Calculated properties

Ge6SSe2Te3 [C2/m] by rev-vdW-DF2 → theoretical minimum vertical band gap 0.173 eV
TiHfN₂ [Pmmn, no. 59] by PBE (remark: doubtful) → DOS at EF 0.364 states/eV per atom